Calculated properties

With transition-state theory on HSE06//r2SCAN+rVV10 with r2SCAN+rVV10's prefactor, we obtain for a single Ir adatom on bare GaN(10-10) (remark: the same calculation in r2SCAN+rVV10 missed its lab check on barriers; assumes that the spin changes freely along the path) an adatom hop rate per path along the second-easiest diffusion direction at 25 °C of 2.3e-16 s⁻¹, an adatom hop rate per path along the second-easiest diffusion direction at 100 °C of 1.1e-10 s⁻¹, an adatom hop rate per path along the second-easiest diffusion direction at 250 °C of 0.00031 s⁻¹ and an adatom hop rate per path along the second-easiest diffusion direction at 400 °C of 1.2 s⁻¹.
Calculations on gaseous AlH2(vinyl) (name: dihydrido(vinyl)aluminium) with B2GP-PLYP-D3(BJ)//ωB97X-D3(BJ) (remark: not checked against measurements) yield a vertical IE of 10.43 eV, an adiabatic ionization energy (AIE) of 9.33 eV, an adiabatic electron affinity EA_ad of 0.23 eV and a vertical electron detachment energy of the anion of 0.82 eV.
Calculations on the $\mathrm{Y_{Si}}$ defect in 4H-SiC (4H polytype, charge 0, spin 1/2, on the quasi-cubic site of Si, about Cs symmetry, nucleus: Si with 4 C at 1.86 to 1.91 Å, 1.88 Å from the atom with the most spin, mean of 3 alike) with hybrid DFT (HSE06) yield a spin density integrated over the atom's Voronoi cell of 0.001 electrons, a net s-electron spin within the atom's projector augmented-wave sphere of -0.003 electrons, a l = 1 component of the spin population in the atom's PAW sphere of -0.007 electrons and a d-orbital spin population in the atom's PAW sphere of 0.009 electrons.
With r2SCAN on r2SCAN+rVV10 geometries, we obtain for a vacuum-separated ZrO$_2$ (100) slab containing 8 cation planes and constructed from the tetragonal structure (space group P42/nmc) (hkl in the 3.6 × 3.6 × 5.2 Å cell setting, 1 NH$_3$/37 Å² adsorbed on each face) (remark: not checked against measurements; it may have no barrier to the lower form; only metastable) a surface energy γ (mean of both faces, relative to the crystal and free NH3 at 0 K) of 1.06 J m⁻² and a total energy referenced to the bulk monoclinic (P21/c) crystal and isolated NH$_3$ molecules at T = 0 K of 389.6 meV per cation.
Calculations on an O atom (bonded to 2 Ga and 1 Zn; 3.84 Å from the defect) at interstitial H (charge +1; as a hydroxyl; nearest metals Ga at 2.4 Å, In at 2.6 Å, In at 2.7 Å, In at 3.0 Å and Ga at 3.3 Å) in amorphous phase of In-Ga-Zn-O with 2:2:1 cation stoichiometry with DFT (r2SCAN) (remark: such values missed their lab check; a learned potential made the glass; includes a lasting rearrangement of the glass) yield a ¹⁷O quadrupole coupling constant (C_Q) of 5.47 MHz and a quadrupolar asymmetry parameter η$_Q$ of 0.71.
With DFT (r2SCAN), we obtain for a Zn atom (bonded to 4 O; 3.64 Å from the defect) at an O vacancy holding one H (charge +1; as H on metal; the missing O was bonded to 2 In and 1 Zn; nearest metals In at 1.9 Å, In at 2.2 Å, Zn at 3.0 Å, Ga at 3.2 Å and In at 3.7 Å) in amorphous phase of In-Ga-Zn-O with 3:1:1 cation stoichiometry (remark: not checked against measurements; a learned potential made the glass; includes a lasting rearrangement of the glass; without the cell's charged background, about 0.2 eV higher per unit of positive charge; with the core hole its sign may differ) an initial-state Zn 1s core-level shift (CLS) from the mean Zn binding energy in the defect-free film of -0.11 eV and a Zn 1s binding energy shift in the initial-state approximation, relative to the same atom without the defect of -0.01 eV.
With HISS, we obtain for an O vacancy with added H and F near the a-Al$_2$O$_3$/a-InGaZnO$_4$ interface (z = 1.2 Å into amorphous Al$_2$O$_3$, with z = 0 at interface 1) (remark: one site in one model; shallow levels aren't counted; includes a wider rearrangement of the stack) a stable defect charge from VBM to CBM of amorphous InGaZnO$_4$ of 2 e.
With PBEsol ΔSCF on r2SCAN geometries, we obtain for an O atom (bonded to 1 Ti at 1.74 Å and 1 Hf at 2.12 Å with an angle of 151°; 1.7 Å from the defect's centre; 1.9 Å into the amorphous HfO2 from the electrode's outer plane) at a Ti vacancy (in the electrode's outer plane) in a stack of amorphous HfO$_2$ sandwiched between TiN(001) electrodes with 5.2 additional O atoms/nm² (remark: atoms' shifts narrowly missed their lab check; one small model of the interface; the stack has a lower, rebuilt form; atoms move off their sites; the oxide's binding energies are probably too high) an O 1s CEBE (zero at E$_F$, scale calibrated to one measured line) of 529.46 eV.
Calculations on the reaction [C2F3O2]* + HfCl4 → Cl* + [C2F3O2]HfCl3* at a full inhibitor layer of CF3COOH (bound by CF3COOH → C2O2F3* + ½ H2; 6.3 per nm²), less one molecule per cell, on bare Ru(0001) (1.57 nm² cell, gas at 10 Pa) with transition-state theory on rev-vdW-DF2//r2SCAN+rVV10 (remark: not checked against measurements; from a constrained structure, not a true saddle; the top may be a constrained point on the way into the layer; with estimated vibrations) yield a log10 of the site-normalised net rate (s⁻¹) at 150 °C, parallel reactions not considered of -12.9, a log10 of the site-normalised net rate (s⁻¹) at 250 °C, parallel reactions not considered of -10.5 and a log10 of the site-normalised net rate (s⁻¹) at 350 °C, parallel reactions not considered of -9.3.
Calculations on the reaction [C5H4N]* + Mo(NtBu)2(NMe2)2 → NMe2* + [C5H4N]Mo(NtBu)2(NMe2)* (Mo(NtBu)2(NMe2)2 = bis(tert-butylimido)bis(dimethylamido)molybdenum) at a full inhibitor layer of pyridine (bound by pyridine → C5H4N* + ½ H2; 4.7 per nm²), less one molecule per cell, on bare tungsten(110) (10 Pa gas pressure, 1.48 nm² cell) with transition-state theory on optB88-vdW//r2SCAN+rVV10 (remark: not checked against measurements; the product can fall back, so it assumes a further step that takes 1 s; with estimated vibrations) yield a log10 of the site-normalised net rate (s⁻¹) at 150 °C, parallel reactions not considered of -31.6, a log10 of the site-normalised net rate (s⁻¹) at 250 °C, parallel reactions not considered of -29.3 and a log10 of the site-normalised net rate (s⁻¹) at 350 °C, parallel reactions not considered of -27.7.
With HSE06 (relaxed in HSE06), we obtain for Cl interstitial in an amorphous In-Zn mixed oxide (In:Zn = 2:1 by moles of metal) (at a site where it rests at charge -1 as a chloride ion, with Cl bonded to In at 2.60 Å, In at 2.81 Å, In at 2.86 Å, In at 2.86 Å, Fermi level at the conduction band minimum, against ½Cl2) (remark: a learned potential made the glass; not checked against measurements; one site in one model) a formation energy of the defect in the -1 charge state of -0.72 eV.
Calculations on the gas-phase reaction SiMe3(SH) → SiMe3 + SH with ωB97M-V//PBE0-D3(BJ) (remark: not checked against measurements) yield a reaction enthalpy for bond cleavage at 298 K of 402.8 kJ/mol, a reaction Gibbs free energy at 298 K and 1 bar of 359 kJ/mol, a reaction Gibbs free energy at 500 K and 1 bar of 329 kJ/mol and a reaction Gibbs free energy at 700 K and 1 bar of 299 kJ/mol.